DFT results

Compound & Space group & Method & Result \\
\hline
Mg2Pt2Sn intermetallic & Immm & r²SCAN & mean net atomic charge of Mg from Bader analysis 1.62 e; mean net atomic charge of Pt from Bader analysis -1.76 e; mean net atomic charge of Sn from Bader analysis 0.28 e \\
CaRu2SiAs & I4mm & r²SCAN & mean net atomic charge of Ca from Bader analysis 1.42 e; mean net atomic charge of Ru from Bader analysis -0.70 e; mean net atomic charge of Si from Bader analysis 0.51 e; mean net atomic charge of As from Bader analysis -0.53 e \\
Rb3LaAc2O6 & C2/m & r²SCAN & mean net atomic charge of Rb from Bader analysis 0.80 e; mean net atomic charge of La from Bader analysis 2.05 e; mean net atomic charge of Ac from Bader analysis 2.17 e; mean net atomic charge of O from Bader analysis -1.47 e \\
AlC4N2H4Br3 & C2/c & r2SCAN+rVV10 & mean net atomic charge of Al from Bader analysis 2.42 e; mean net atomic charge of C from Bader analysis 0.55 e; mean net atomic charge of N from Bader analysis -1.44 e; mean net atomic charge of H from Bader analysis 0.14 e; mean net atomic charge of Br from Bader analysis -0.77 e \\
GdAs & Fm-3m & r2SCAN+rVV10 & mean net atomic charge of Gd from Bader analysis 1.70 e; mean net atomic charge of As from Bader analysis -1.70 e \\
CoPd & P4/mmm & r²SCAN & mean net atomic charge of Co from Bader analysis 0.39 e; mean net atomic charge of Pd from Bader analysis -0.39 e \\
Na4ZrMo4O16 (sodium zirconium molybdenum oxide) & I41/a & r²SCAN & mean net atomic charge of Na from Bader analysis 0.90 e; mean net atomic charge of Zr from Bader analysis 2.76 e; mean net atomic charge of Mo from Bader analysis 2.74 e; mean net atomic charge of O from Bader analysis -1.08 e \\
CsPbGaTe3 (cesium lead gallium telluride) & Cmcm & r2SCAN+rVV10 & mean net atomic charge of Cs from Bader analysis 0.78 e; mean net atomic charge of Pb from Bader analysis 0.78 e; mean net atomic charge of Ga from Bader analysis 0.66 e; mean net atomic charge of Te from Bader analysis -0.74 e \\
CuZn(SeO3)2 & P21/c & r2SCAN+U & mean net atomic charge of Cu from Bader analysis 1.28 e; mean net atomic charge of Zn from Bader analysis 1.40 e; mean net atomic charge of Se from Bader analysis 2.09 e; mean net atomic charge of O from Bader analysis -1.14 e \\
La3MgIn12 intermetallic & P4/mmm & r²SCAN & mean net atomic charge of La from Bader analysis 1.24 e; mean net atomic charge of Mg from Bader analysis 1.48 e; mean net atomic charge of In from Bader analysis -0.43 e \\
Li2SrHfF8 (lithium strontium hafnium fluoride) & I-4 & r²SCAN & mean net atomic charge of Li from Bader analysis 0.92 e; mean net atomic charge of Sr from Bader analysis 1.73 e; mean net atomic charge of Hf from Bader analysis 2.94 e; mean net atomic charge of F from Bader analysis -0.81 e \\
Y2Pd2B2CN & P4mm & r²SCAN & mean net atomic charge of Y from Bader analysis 1.92 e; mean net atomic charge of Pd from Bader analysis -0.45 e; mean net atomic charge of B from Bader analysis 0.81 e; mean net atomic charge of C from Bader analysis -2.40 e; mean net atomic charge of N from Bader analysis -2.16 e \\
U5O12Cl & Pmma & r2SCAN+U & mean net atomic charge of U from Bader analysis 2.90 e; mean net atomic charge of O from Bader analysis -1.15 e; mean net atomic charge of Cl from Bader analysis -0.69 e \\
C13H11ClO3 & P21 & r2SCAN+rVV10 & mean net atomic charge of C from Bader analysis 0.22 e; mean net atomic charge of H from Bader analysis 0.07 e; mean net atomic charge of O from Bader analysis -1.12 e; mean net atomic charge of Cl from Bader analysis -0.25 e \\
TiInBi & Fddd & r²SCAN & mean net atomic charge of Ti from Bader analysis 0.97 e; mean net atomic charge of In from Bader analysis -0.38 e; mean net atomic charge of Bi from Bader analysis -0.58 e \\
ScHf3Te8 & R-3m & r2SCAN+rVV10 & mean net atomic charge of Sc from Bader analysis 1.65 e; mean net atomic charge of Hf from Bader analysis 1.81 e; mean net atomic charge of Te from Bader analysis -0.88 e \\